First-principles data

formula, case, theory, remark, quadrupole coupling C_Q of ¹¹⁵In [MHz], field-gradient asymmetry η
amorphous indium gallium zinc oxide with an atomic ratio of In:Ga:Zn = 5:1:6, "In atom (bonded to 5 O at 2.05 to 2.28 Å), undefected host, quenched structure no. 3", r²SCAN, "such values missed their lab check, which had only other elements; a learned potential made the glass", 127, 0.41